DFT results

According to GGA-PBEsol, BiMg2Li2As (P2_1/m) (superlattice, 2/2 stacking) has an average distance between As and its 9 nearest neighbours of 2.748 Å and an average distance between Bi and its 9 nearest neighbours of 2.964 Å.